Computed values

| crystal | method | remark | result |
|---|---|---|---|
| the gas-phase reaction MgCp(tBu) → MgCp + tBu | PBE0-D3(BJ) | not checked against measurements | bond-breaking enthalpy at 298 K 186.3 kJ/mol; reaction entropy at 298 K and 1 bar 164 J/(mol K) |
| gas-phase reaction GeMe2(NH2)2 → GeMe2(NH2) + NH2 | CCSD(T)//PBE0-D3(BJ) | not checked against measurements | bond-breaking enthalpy at 298 K 369.0 kJ/mol |